Relaxed structures from a DFT study of S on O's site next to interstitial O in SiO2 (P3221)

They can include metastable forms and reference structures, such as a clean host or a free molecule. Learned potentials proposed many of the starting structures, and made any amorphous part.

A periodic cell (O96SSi48, charge +1, net moment 1 μB), relaxed in HSE06:
145
Lattice="-12.4556 4.3147 0 -2.4911 -12.9442 0 7.4733 4.3147 10.9336" pbc="T T T"
Si -3.631 -6.391 0.047
Si -11.138 -2.07 0.004
Si -8.714 -6.39 0.06
Si -8.726 2.218 0.115
O -4.698 -1.698 0.611
O -12.169 2.813 0.556
O -4.754 -10.443 0.707
O -12.213 -6.118 0.73
O -7.263 -6.123 0.697
O -9.702 -1.814 0.707
O -7.235 2.465 0.668
O -2.237 -6.136 0.816
O -2.198 -2.325 1.025
O -2.257 -11.148 1.098
O -4.753 -6.842 1.108
O -7.167 -2.435 1.12
O -4.75 1.729 1.05
O -9.748 -6.858 1.212
O -12.177 -2.525 1.151
O -9.749 2.103 1.342
Si -3.637 -2.162 1.735
Si -3.668 -10.877 1.822
Si -6.172 -6.55 1.804
Si -8.605 -2.258 1.803
Si -6.156 2.015 1.785
Si -11.275 2.303 1.792
Si -11.185 -6.554 1.885
Si -1.125 -6.59 1.891
O 0.514 -3.398 2.256
O -9.013 -3.687 2.436
O -4.119 -3.553 2.407
O -6.647 -7.894 2.546
O -6.653 0.659 2.502
O -1.57 -7.956 2.622
O -1.644 0.721 2.567
O -11.734 -7.86 2.653
O -3.521 -9.697 2.917
O -11.039 -5.331 2.935
O -6.019 -5.342 2.862
O -3.549 -1.052 2.898
O -5.993 3.186 2.879
O -0.938 -5.448 3.027
O -8.513 -1.146 2.985
O 1.214 -0.964 3.011
Si -5.065 -4.233 3.528
Si -0.048 -4.202 3.519
Si -7.589 -8.64 3.615
Si -9.978 -4.303 3.561
Si -2.603 -8.614 3.668
Si -7.56 -0.009 3.656
Si -2.595 0.002 3.654
Si 2.252 0.041 3.728
O -10.777 -3.052 4.23
O -8.576 -7.573 4.314
O -3.529 -7.462 4.308
O 1.293 -4.715 4.296
O -5.991 -3.138 4.26
O -8.49 1.106 4.349
O -3.529 1.092 4.381
O -0.94 -3.284 4.482
O 1.32 1.119 4.477
O -9.131 -5.025 4.715
O -4.138 -4.931 4.653
O -1.684 -0.758 4.746
O -4.157 3.624 4.733
O -6.612 -0.667 4.784
O -9.279 3.577 4.792
O -1.77 -9.3 4.877
Si 1.809 -6.005 5.053
Si -8.716 -6.414 5.42
Si -3.751 -6.296 5.39
Si -6.07 -2.037 5.435
Si -1.153 -2.062 5.52
Si -8.713 2.234 5.48
Si -3.709 2.265 5.469
Si 1.183 2.266 5.582
O -9.326 -1.554 5.923
O -4.63 -1.799 6.107
O -7.33 -6.157 6.178
O 0.59 -6.143 6.221
O -2.375 -5.995 6.217
O 0.25 -1.713 6.23
O -2.313 2.524 6.233
O -7.321 2.568 6.217
O 2.614 2.532 6.27
O -4.829 -6.773 6.476
O -7.336 6.09 6.496
O 2.683 -2.623 6.578
O -7.063 -2.548 6.617
O -4.816 1.831 6.551
S 0.087 -7.546 6.697
O -2.197 -2.53 6.659
O 0.152 1.861 6.748
Si -8.516 -2.183 7.196
Si -6.222 -6.58 7.257
Si -3.658 -2.299 7.296
Si 1.296 -2.272 7.322
Si 3.761 2.046 7.296
Si -6.211 2.111 7.295
Si -1.322 1.991 7.383
Si -1.672 -6.55 7.53
O 3.183 -7.81 7.756
O -4.176 -3.687 7.934
O 0.716 -3.618 8.005
O -1.774 0.561 7.962
O -6.644 0.736 8.008
O 3.334 0.695 8.042
O -4.105 4.98 7.988
O -2.406 -7.792 8.157
O -6.1 -5.414 8.36
O 3.984 -5.41 8.377
O -6.051 3.269 8.407
O 3.938 3.258 8.352
O -1.119 -5.445 8.511
O -3.623 -1.194 8.473
O 1.519 -1.161 8.464
O -1.323 3.03 8.627
Si 2.394 -8.54 8.976
Si -5.092 -4.379 9.07
Si -2.682 -0.071 9.142
Si -7.54 0.001 9.119
Si -5.067 4.331 9.115
Si -0.165 -4.297 9.166
Si 2.433 -0.037 9.16
Si -0.462 4.182 9.33
O 1.458 -7.455 9.715
O -3.574 1.079 9.827
O -5.95 5.493 9.799
O -5.96 -3.282 9.859
O -1.134 -3.239 9.878
O 3.987 -3.245 9.879
O 1.47 1.042 9.865
O 5.886 3.738 10.031
O -4.114 -5.19 10.07
O 0.81 3.576 10.105
O 0.804 -4.988 10.248
O -6.595 -0.742 10.186
O -4.168 3.602 10.237
O -1.743 -0.725 10.278
O 3.406 -0.705 10.256
O -1.347 5.114 10.279
Si 6.346 2.411 10.824
Si 1.309 -6.37 10.909
Si -6.141 -2.092 10.931
Si 1.347 2.272 10.894

A periodic cell (O96SSi48), relaxed in HSE06:
145
Lattice="-12.4556 4.3147 0 -2.4911 -12.9442 0 7.4733 4.3147 10.9336" pbc="T T T"
Si -6.108 -10.584 0.001
Si -8.617 -6.378 0.021
Si -3.696 -6.362 0.037
Si -1.271 -2.154 0.062
S -2.095 -11.968 0.609
O -12.04 -5.979 0.57
O -7.207 -6.105 0.746
O -2.27 -6.07 0.727
O -9.8 -1.841 0.708
O -4.795 -1.813 0.737
O -7.227 2.529 0.672
O -4.729 -10.22 0.764
O -12.294 2.365 0.752
O -9.736 1.888 1.043
O -9.67 -6.874 1.142
O -12.28 -2.644 1.071
O -7.291 -2.542 1.063
O -4.725 1.903 1.083
O -4.738 -6.811 1.184
O -2.328 -2.557 1.204
Si -1.213 -6.621 1.817
Si -11.118 -6.549 1.775
Si -8.691 -2.263 1.8
Si -11.137 2.025 1.814
Si -6.161 2.077 1.79
O -2.373 -10.951 1.898
Si -6.172 -6.596 1.882
Si -3.766 -2.309 1.874
Si -3.963 -10.675 2.1
O -11.718 -7.888 2.436
O -6.67 -7.976 2.548
O -1.794 -7.956 2.513
O -4.257 -3.691 2.536
O -9.14 -3.617 2.54
O -11.48 0.615 2.519
O -6.606 0.686 2.478
O -2.145 0.89 2.556
O -0.956 -5.476 2.926
O -11.003 -5.423 2.923
O -8.504 -1.088 2.889
O 1.425 -1.126 2.931
O -6.081 3.21 2.934
O -3.662 -1.193 3.036
O -6.074 -5.489 3.052
O -3.903 -9.515 3.204
Si -0.012 -4.364 3.609
Si -10.063 -4.334 3.646
Si -7.551 0 3.598
Si -10.089 4.324 3.591
Si -7.601 -8.678 3.666
Si -2.693 -8.561 3.714
Si -5.165 -4.333 3.704
Si -2.763 -0.04 3.705
O -0.941 -3.214 4.245
O -8.494 1.107 4.29
O -8.508 -7.583 4.418
O -3.463 -7.36 4.428
O -10.997 -3.25 4.382
O -6.114 -3.206 4.35
O 1.456 1.071 4.38
O -1.551 -0.675 4.557
O -3.689 0.89 4.624
O -1.727 -9.349 4.735
O -9.111 -5.042 4.734
O -6.631 -0.683 4.737
O -4.179 3.501 4.738
O -9.09 3.633 4.655
O 0.879 -5.035 4.772
O -4.225 -4.922 4.875
Si -1.065 -2.013 5.31
Si -8.617 2.282 5.386
Si -8.652 -6.386 5.487
Si 1.318 -6.405 5.492
Si -6.169 -2.044 5.468
Si 1.294 2.254 5.456
Si -3.68 -6.267 5.571
Si -3.71 2.2 5.56
O 0.341 -1.739 6.043
O -7.183 2.558 6.069
O -7.234 -6.113 6.199
O -9.74 -1.845 6.249
O -4.724 -1.844 6.158
O -2.255 2.489 6.184
O 2.712 2.552 6.164
O -2.27 -5.985 6.284
O -2.15 -2.419 6.414
O 2.793 -2.479 6.536
O -4.747 -6.854 6.634
O 0.206 -6.849 6.567
O -7.226 -2.467 6.605
O 0.243 1.791 6.588
O -7.247 6.159 6.607
O -4.734 1.863 6.749
Si -3.555 -2.31 7.169
Si 1.351 -2.214 7.208
Si -6.173 -6.555 7.326
Si -1.178 -6.546 7.323
Si -8.639 -2.272 7.345
Si -1.177 2.042 7.298
Si -6.227 2.108 7.284
Si 3.779 2.119 7.295
O -3.829 -3.812 7.725
O 0.815 -3.566 7.908
O -6.785 0.751 7.934
O -1.681 -7.922 7.99
O -1.641 0.672 8.004
O 3.328 0.755 8.023
O -9.053 -3.655 8.062
O -4.212 5.079 8.096
O 1.462 -1.067 8.335
O -5.961 -5.33 8.359
O -3.428 -1.217 8.36
O -1.053 3.208 8.406
O -6.156 3.271 8.389
O 3.889 3.311 8.38
O -0.971 -5.426 8.46
O 3.927 -5.437 8.472
Si -4.844 -4.294 8.881
Si 2.4 -8.628 9.146
Si -0.048 -4.266 9.079
Si -2.57 -0.064 9.097
Si -7.605 0.027 9.115
Si 2.379 0.017 9.096
Si -5.164 4.291 9.139
Si -0.12 4.32 9.102
O -5.548 -2.905 9.289
O -0.993 -3.189 9.81
O -3.556 1.006 9.791
O 1.425 1.106 9.798
O -1.062 5.43 9.791
O 1.554 -7.467 9.873
O 3.915 -3.234 9.887
O -6.138 5.31 9.901
O -4.066 -4.955 10.128
O 0.933 -4.922 10.173
O 3.275 -0.71 10.224
O -6.532 -0.6 10.153
O -4.225 3.513 10.189
O 5.73 3.498 10.245
O 0.815 3.632 10.222
O -1.643 -0.705 10.251
Si -5.843 -1.987 10.576
Si -3.728 2.16 10.908
Si 1.276 2.254 10.919
Si -1.167 6.616 10.877

A periodic cell (O96SSi48, charge -2), relaxed in HSE06:
145
Lattice="-12.4556 4.3147 0 -2.4911 -12.9442 0 7.4733 4.3147 10.9336" pbc="T T T"
Si -13.512 -6.466 0.007
Si -8.594 -6.36 0.011
Si -11.144 -2.068 0.026
Si -6.164 -2.05 0.016
Si -3.657 -6.361 0.086
Si -1.217 -2.016 0.11
O -11.946 -6.155 0.462
O -7.125 -6.095 0.614
O -7.364 2.562 0.647
O -4.941 -10.471 0.729
O -2.194 -6.104 0.716
O -9.719 -1.761 0.718
O -4.767 -1.768 0.762
O -4.975 1.677 0.809
O -12.25 2.494 0.808
O -9.788 1.708 1.022
O -7.248 -2.506 1.115
O -9.573 -6.808 1.199
O -12.175 -2.512 1.18
O -4.68 -6.657 1.285
O -2.284 -2.404 1.255
S -2.045 -11.695 1.454
Si -6.256 2.061 1.714
Si -11.082 -6.578 1.751
Si -8.664 -2.251 1.839
Si -1.156 -6.568 1.86
Si -6.178 -6.477 1.871
Si -3.732 -2.212 1.92
Si -11.125 2.028 1.851
Si -4.815 -10.493 2.348
O -6.732 0.682 2.43
O -11.517 -7.924 2.528
O -9.153 -3.621 2.516
O -11.594 0.649 2.545
O -1.62 -7.906 2.599
O -6.649 -7.772 2.615
O -4.163 -3.614 2.582
O -3.654 -9.512 2.839
O -11.074 -5.37 2.839
O -2.077 0.925 2.842
O -6.107 3.207 2.809
O -6.16 -5.247 2.919
O -1.045 -5.399 2.968
O -8.514 -1.132 2.991
O -3.7 2.877 2.997
O -10.835 3.085 3.02
O -3.721 -1.111 3.09
Si -7.369 -8.924 3.572
Si -2.625 -8.621 3.633
Si -10.065 -4.386 3.61
Si -7.572 0.017 3.628
Si -9.969 4.308 3.62
Si -5.15 -4.271 3.679
Si -0.061 -4.341 3.67
Si -2.839 -0.009 3.881
O -8.451 -7.743 4.252
O -3.501 -7.506 4.405
O -10.925 -3.293 4.435
O -0.967 -3.242 4.413
O -6.039 -3.141 4.395
O 1.534 0.996 4.438
O -8.507 1.097 4.364
O -9.124 -5.195 4.619
O -1.742 -9.427 4.715
O 0.893 -5.071 4.744
O -6.586 -0.622 4.737
O -8.993 3.644 4.747
O -4.266 -5.031 4.792
O -1.705 -0.745 4.761
O -3.813 0.831 4.842
O -4.486 3.516 5.131
Si -8.655 -6.594 5.306
Si -3.736 -6.374 5.507
Si 1.335 -6.421 5.502
Si -1.15 -2.055 5.486
Si -6.134 -1.97 5.492
Si 1.289 2.199 5.458
Si -8.595 2.272 5.47
Si -3.825 2.188 5.726
O -7.295 -6.222 6.114
O -2.324 -6.062 6.218
O -4.702 -1.775 6.202
O 0.261 -1.71 6.175
O -7.188 2.424 6.235
O -2.298 2.485 6.2
O 2.672 2.554 6.214
O -9.757 -1.804 6.3
O -7.293 5.99 6.43
O 0.18 -6.841 6.544
O -4.8 -6.889 6.607
O -2.198 -2.532 6.609
O 2.743 -2.47 6.565
O -7.22 -2.379 6.603
O 0.203 1.733 6.563
O -4.711 1.787 7.023
Si 3.818 2.026 7.223
Si -6.249 -6.593 7.265
Si -1.222 -6.556 7.278
Si -3.634 -2.293 7.298
Si 1.325 -2.214 7.275
Si -1.206 2.015 7.282
Si -8.625 -2.24 7.37
Si -6.226 2.062 7.478
O -4.073 -3.725 7.883
O 0.793 -3.585 7.932
O -1.676 -7.93 7.984
O -9.01 -3.669 8.002
O -1.688 0.666 8.017
O 3.317 0.694 7.989
O -4.248 5.057 8.096
O -6.759 0.728 8.187
O -6.116 -5.345 8.279
O 4.053 3.176 8.329
O -1.076 -5.385 8.372
O -3.505 -1.168 8.447
O 1.464 -1.099 8.431
O -1.031 3.176 8.389
O 3.918 -5.452 8.537
O -6.205 3.297 8.522
Si -5.123 -4.288 8.985
Si 2.445 -8.65 9.076
Si -0.132 -4.279 9.06
Si -2.604 -0.034 9.149
Si 2.421 -0.006 9.128
Si -0.116 4.296 9.087
Si -5.178 4.338 9.198
Si -7.613 -0.057 9.308
O -5.922 -3.029 9.539
O 1.459 -7.519 9.659
O -1.052 -3.184 9.796
O -1.083 5.387 9.757
O -3.53 1.068 9.872
O 1.495 1.091 9.86
O 3.854 -3.304 10.016
O -6.089 5.41 9.973
O -4.292 -5.053 10.139
O 0.81 -5.005 10.131
O 3.374 -0.719 10.213
O -4.198 3.582 10.235
O 0.825 3.605 10.201
O -1.627 -0.68 10.252
O 5.775 3.615 10.265
O -6.621 -0.712 10.371
Si 1.204 -6.413 10.81
Si -1.274 6.557 10.855

A periodic cell (O96SSi48, charge +1, net moment 1 μB), relaxed in DD-r2SCAN (41.7% exact exchange):
145
Lattice="-12.2604 4.2471 0 -2.4521 -12.7414 0 7.3562 4.2471 10.7833" pbc="T T T"
Si -10.94 -2.014 0.001
Si -8.563 -6.27 0.054
Si -3.561 -6.258 0.053
Si -8.59 2.223 0.113
O -11.93 2.768 0.525
O -7.1 -6.031 0.645
O -4.586 -1.658 0.576
O -7.087 2.418 0.616
O -4.63 -10.276 0.657
O -11.974 -6.028 0.664
O -9.492 -1.779 0.658
O -2.15 -6.033 0.771
O -2.172 -10.98 1.122
O -4.627 -6.743 1.139
O -2.124 -2.285 1.055
O -4.632 1.705 1.07
O -9.552 -6.741 1.228
O -11.928 -2.478 1.172
O -7.002 -2.416 1.158
O -9.555 2.052 1.365
Si -3.573 -2.146 1.718
Si -3.597 -10.731 1.796
Si -6.063 -6.476 1.778
Si -8.453 -2.248 1.783
Si -6.053 1.96 1.755
Si -11.083 2.235 1.769
Si -11.003 -6.468 1.851
Si -1.085 -6.505 1.869
O 0.494 -3.391 2.179
O -4.085 -3.534 2.341
O -8.897 -3.668 2.374
O -6.574 0.606 2.427
O -6.567 -7.822 2.466
O -1.645 0.664 2.489
O -1.558 -7.87 2.552
O -11.579 -7.772 2.573
O -3.484 -9.589 2.917
O -10.904 -5.273 2.921
O -5.954 -5.303 2.861
O -3.52 -1.079 2.907
O -5.937 3.097 2.874
O -0.931 -5.398 3.027
O -8.404 -1.164 2.979
O 1.174 -1.003 3.005
Si -9.861 -4.227 3.514
Si -5.017 -4.171 3.482
Si -0.07 -4.128 3.468
Si -7.506 -8.504 3.562
Si -2.578 -8.484 3.62
Si -7.461 -0.011 3.606
Si -2.583 0.007 3.608
Si 2.19 0.036 3.674
O -10.63 -2.95 4.129
O -8.471 -7.403 4.207
O -3.493 -7.315 4.212
O -5.93 -3.06 4.177
O 1.259 -4.574 4.277
O -8.377 1.118 4.263
O -3.503 1.127 4.277
O -0.966 -3.176 4.37
O 1.263 1.132 4.374
O -4.096 -4.818 4.623
O -9.033 -4.9 4.695
O -1.68 -0.685 4.732
O -6.513 -0.619 4.743
O -4.131 3.615 4.711
O -1.749 -9.117 4.846
O -9.145 3.562 4.759
Si 1.796 -5.87 4.98
Si -8.564 -6.284 5.342
Si -3.676 -6.181 5.315
Si -5.962 -1.984 5.361
Si -1.125 -1.998 5.447
Si -8.556 2.224 5.406
Si -3.637 2.26 5.396
Si 1.181 2.242 5.504
O -9.137 -1.531 5.823
O -7.153 -6.043 6.032
O -4.513 -1.771 5.989
O -2.285 -5.911 6.097
O 0.294 -1.684 6.111
O -7.146 2.536 6.088
O -2.22 2.493 6.102
O 2.631 2.464 6.137
O 0.624 -6.046 6.166
O -4.7 -6.672 6.431
O 2.696 -2.569 6.531
O -4.679 1.806 6.515
O -7.149 5.987 6.461
S 0.142 -7.445 6.609
O -6.911 -2.498 6.56
O -2.118 -2.49 6.604
O 0.198 1.83 6.693
Si -6.113 -6.495 7.15
Si -8.372 -2.165 7.103
Si -3.588 -2.282 7.193
Si 1.292 -2.248 7.227
Si 3.728 1.981 7.2
Si -6.096 2.056 7.198
Si -1.286 1.944 7.276
Si -1.629 -6.48 7.411
O 3.127 -7.723 7.626
O -4.13 -3.666 7.787
O -1.769 0.523 7.815
O -4.085 4.866 7.83
O 0.691 -3.591 7.864
O 3.272 0.634 7.906
O -6.564 0.678 7.852
O -2.36 -7.73 7.993
O -6.024 -5.37 8.283
O 3.892 -5.358 8.3
O -5.986 3.172 8.342
O 3.864 3.167 8.273
O -1.115 -5.399 8.42
O -3.589 -1.208 8.383
O 1.464 -1.17 8.392
O -1.326 2.949 8.53
Si 2.34 -8.408 8.857
Si -5.049 -4.292 8.943
Si -0.183 -4.23 9.035
Si -2.662 -0.069 9.011
Si -7.456 0.013 8.994
Si 2.365 -0.028 9.045
Si -5.014 4.262 8.99
Si -0.493 4.125 9.196
O 1.409 -7.304 9.546
O -5.88 5.439 9.638
O -5.922 -3.162 9.652
O -1.145 -3.159 9.708
O 3.895 -3.127 9.692
O -3.54 1.094 9.662
O 1.42 1.089 9.684
O 5.778 3.722 9.939
O -4.089 -5.012 10.006
O 0.741 3.574 10.043
O 0.775 -4.872 10.138
O -6.531 -0.666 10.103
O -4.106 3.586 10.12
O -1.384 5.116 10.053
O -1.726 -0.676 10.158
O 3.314 -0.638 10.176
Si 6.26 2.393 10.685
Si 1.303 -6.249 10.756
Si -6.041 -2.028 10.773
Si 1.331 2.268 10.756

A periodic cell (O96SSi48), relaxed in DD-r2SCAN (41.7% exact exchange):
145
Lattice="-12.2604 4.2471 0 -2.4521 -12.7414 0 7.3562 4.2471 10.7833" pbc="T T T"
Si -6.005 -10.399 0.005
Si -8.477 -6.257 0.025
Si -3.625 -6.243 0.031
Si -1.237 -2.113 0.052
O -11.815 -5.887 0.542
S -2.023 -11.798 0.627
O -7.059 2.507 0.633
O -4.616 -10.055 0.727
O -7.05 -6.013 0.696
O -2.188 -5.977 0.677
O -9.595 -1.815 0.661
O -4.663 -1.78 0.682
O -12.042 2.291 0.678
O -12.039 -2.602 1.107
O -7.118 -2.501 1.094
O -9.519 1.853 1.087
O -4.605 1.864 1.116
O -9.481 -6.758 1.169
O -4.618 -6.711 1.197
O -2.237 -2.523 1.225
Si -10.937 -6.462 1.763
Si -1.186 -6.532 1.798
Si -8.536 -2.255 1.779
Si -3.686 -2.288 1.843
Si -10.944 1.964 1.789
Si -6.05 2.026 1.776
O -2.298 -10.767 1.885
Si -6.061 -6.513 1.851
Si -3.883 -10.526 2.061
O -11.548 -7.798 2.389
O -6.533 0.641 2.414
O -6.584 -7.885 2.482
O -1.799 -7.857 2.455
O -4.205 -3.661 2.467
O -9.015 -3.61 2.468
O -11.314 0.563 2.466
O -2.071 0.82 2.47
O -10.865 -5.366 2.926
O -0.978 -5.412 2.925
O -8.395 -1.118 2.896
O 1.371 -1.138 2.913
O -5.999 3.12 2.943
O -5.998 -5.431 3.032
O -3.62 -1.196 3.014
O -3.873 -9.401 3.183
Si -9.961 4.251 3.55
Si -7.513 -8.522 3.622
Si -9.94 -4.253 3.601
Si -5.105 -4.261 3.647
Si -0.048 -4.284 3.568
Si -7.459 -0.004 3.556
Si -2.742 -0.022 3.642
Si -2.688 -8.423 3.663
O -0.957 -3.101 4.138
O -8.395 1.112 4.208
O -8.42 -7.397 4.299
O -3.46 -7.211 4.329
O -10.857 -3.132 4.27
O -6.038 -3.119 4.254
O 1.397 1.079 4.302
O -3.669 0.979 4.459
O -1.586 -0.61 4.576
O -8.977 3.602 4.633
O -1.728 -9.163 4.705
O -9.011 -4.899 4.729
O -6.539 -0.632 4.71
O -4.147 3.54 4.748
O 0.814 -4.9 4.766
O -4.175 -4.803 4.832
Si -1.045 -1.954 5.247
Si -8.477 2.255 5.323
Si -8.514 -6.252 5.413
Si 1.304 -6.271 5.42
Si -6.056 -1.994 5.394
Si 1.282 2.243 5.385
Si -3.611 -6.143 5.491
Si -3.646 2.211 5.475
O 0.376 -1.708 5.93
O -4.602 -1.82 6.04
O -7.032 2.504 5.961
O 2.717 2.519 6.037
O -7.079 -6.017 6.074
O -2.179 -5.899 6.142
O -9.539 -1.805 6.116
O -2.181 2.45 6.063
O -2.063 -2.413 6.379
O 0.26 -6.75 6.53
O -7.069 -2.44 6.545
O 2.784 -2.449 6.493
O 0.284 1.78 6.548
O -4.627 -6.731 6.584
O -7.09 6.057 6.558
O -4.619 1.813 6.674
Si -3.481 -2.304 7.079
Si 1.331 -2.207 7.116
Si -6.069 -6.473 7.225
Si -1.149 -6.469 7.221
Si -8.494 -2.263 7.237
Si -6.112 2.03 7.18
Si -1.152 1.998 7.203
Si 3.726 2.06 7.193
O -3.791 -3.795 7.607
O -1.685 -7.84 7.839
O 0.768 -3.556 7.769
O -6.686 0.673 7.785
O -8.946 -3.642 7.908
O -1.635 0.628 7.863
O 3.241 0.693 7.862
O -4.169 4.953 7.942
O -5.9 -5.28 8.285
O -3.388 -1.236 8.278
O 1.401 -1.097 8.267
O -1.079 3.131 8.332
O -6.074 3.152 8.31
O 3.792 3.211 8.306
O -0.997 -5.381 8.381
O 3.842 -5.399 8.39
Si -4.799 -4.23 8.768
Si 2.333 -8.499 9.02
Si -0.09 -4.203 8.958
Si -2.553 -0.062 8.976
Si -7.51 0.016 8.986
Si 2.31 0.012 8.97
Si -5.111 4.212 9.011
Si -0.15 4.256 8.979
O -5.488 -2.835 9.129
O -1.021 -3.104 9.644
O -3.531 1.022 9.628
O 1.377 1.129 9.627
O -1.064 5.395 9.627
O 1.505 -7.316 9.703
O 3.833 -3.147 9.706
O -6.085 5.255 9.712
O -4.032 -4.832 10.036
O -6.453 -0.568 10.048
O 0.878 -4.808 10.074
O -1.638 -0.651 10.149
O 3.203 -0.659 10.117
O -4.182 3.497 10.096
O 5.622 3.476 10.139
O 0.777 3.615 10.116
Si -5.741 -1.941 10.425
Si -1.13 6.542 10.74
Si -3.658 2.145 10.765
Si 1.273 2.243 10.769

A periodic cell (O96SSi48, charge -2), relaxed in DD-r2SCAN (41.7% exact exchange):
145
Lattice="-12.2604 4.2471 0 -2.4521 -12.7414 0 7.3562 4.2471 10.7833" pbc="T T T"
Si -10.983 -2.005 0.004
Si -6.087 -1.989 0.009
Si -3.621 -6.243 0.078
Si -1.206 -1.982 0.109
O -11.782 -6.047 0.458
O -7.011 -5.926 0.533
O -7.177 2.532 0.57
O -4.852 -10.188 0.718
O -2.162 -6.005 0.689
O -9.544 -1.743 0.653
O -4.676 -1.725 0.709
O -12.026 2.374 0.757
O -4.83 1.639 0.859
O -7.113 -2.473 1.135
O -9.561 1.731 1.075
O -9.421 -6.673 1.181
O -11.969 -2.467 1.173
S -2.046 -11.607 1.349
O -4.624 -6.594 1.265
O -2.236 -2.381 1.268
Si -10.923 -6.495 1.726
Si -6.156 1.989 1.684
Si -1.142 -6.473 1.829
Si -6.129 -6.397 1.793
Si -8.546 -2.244 1.803
Si -10.935 1.973 1.841
Si -3.697 -2.22 1.879
Si -4.735 -10.34 2.317
O -6.687 0.609 2.326
O -6.71 -7.699 2.406
O -9.058 -3.61 2.436
O -11.361 -7.854 2.452
O -1.618 -7.807 2.533
O -4.172 -3.63 2.459
O -11.38 0.586 2.506
O -2.179 0.837 2.683
O -10.949 -5.336 2.846
O -6.035 3.061 2.837
O -3.514 -9.516 2.896
O -6.116 -5.256 2.918
O -1.05 -5.332 2.947
O -8.447 -1.155 2.973
O 1.53 -1.224 3.021
O -3.589 2.897 3.025
O -3.72 -1.195 3.103
Si -7.297 -8.772 3.517
Si -2.582 -8.486 3.606
Si -9.958 -4.315 3.563
Si -0.081 -4.263 3.624
Si -5.122 -4.23 3.603
Si -7.508 0.007 3.556
Si -9.855 4.249 3.571
Si -2.871 -0.029 3.807
O -8.355 -7.573 4.156
O -3.516 -7.371 4.28
O -10.809 -3.19 4.326
O -5.994 -3.077 4.27
O -0.978 -3.12 4.279
O -8.413 1.119 4.252
O 1.486 1.062 4.33
O -9.029 -5.066 4.61
O -1.68 -9.171 4.737
O -4.224 -4.919 4.736
O -1.716 -0.665 4.717
O -6.528 -0.591 4.675
O -3.831 0.849 4.724
O -8.901 3.626 4.722
O 0.817 -4.945 4.755
O -4.465 3.516 5.084
Si -8.51 -6.458 5.24
Si -3.676 -6.262 5.406
Si 1.31 -6.301 5.438
Si -1.126 -1.976 5.384
Si -6.039 -1.934 5.384
Si 1.298 2.217 5.399
Si -8.465 2.25 5.388
Si -3.778 2.187 5.613
O -7.119 -6.106 5.973
O -2.235 -5.994 6.043
O -4.592 -1.763 6.037
O 0.294 -1.66 6.04
O -2.24 2.449 6.029
O -7.049 2.375 6.112
O 2.699 2.515 6.11
O -9.559 -1.787 6.167
O -7.106 5.9 6.415
O -4.679 -6.773 6.547
O 0.223 -6.749 6.523
O -2.123 -2.483 6.525
O -7.062 -2.358 6.532
O 2.725 -2.448 6.502
O 0.237 1.742 6.506
O -4.602 1.776 6.935
Si -6.14 -6.499 7.159
Si -1.209 -6.475 7.167
Si -3.572 -2.273 7.164
Si 1.298 -2.195 7.163
Si -1.201 1.987 7.151
Si 3.786 1.976 7.152
Si -8.473 -2.234 7.26
Si -6.12 2.004 7.36
O -4.022 -3.699 7.722
O -1.705 -7.834 7.843
O 0.726 -3.555 7.776
O -1.71 0.638 7.838
O -8.881 -3.655 7.863
O 3.247 0.644 7.858
O -4.222 4.952 7.938
O -6.653 0.66 8.022
O -6.04 -5.287 8.2
O -1.134 -5.316 8.262
O -3.499 -1.167 8.318
O 1.405 -1.112 8.335
O -1.094 3.116 8.284
O 3.96 3.098 8.281
O 3.832 -5.405 8.437
O -6.141 3.2 8.428
Si -5.058 -4.201 8.847
Si -0.202 -4.196 8.915
Si 2.395 -8.508 8.97
Si -2.626 -0.009 8.982
Si 2.338 0.001 9.002
Si -0.187 4.241 8.957
Si -5.144 4.278 9.057
Si -7.521 -0.053 9.163
O -5.831 -2.914 9.339
O 1.451 -7.34 9.512
O -1.095 -3.07 9.606
O -1.13 5.357 9.59
O -3.541 1.108 9.666
O 1.42 1.125 9.673
O 3.769 -3.196 9.808
O -6.063 5.363 9.777
O -4.238 -4.903 10.032
O 0.715 -4.885 10.012
O 3.265 -0.656 10.123
O -1.667 -0.601 10.113
O -4.171 3.588 10.128
O 0.737 3.591 10.092
O 5.669 3.598 10.174
O -6.562 -0.663 10.265
Si 1.192 -6.261 10.667
Si -1.241 6.504 10.705
Si -5.966 -2.104 10.763
Si -1.129 -1.956 10.764
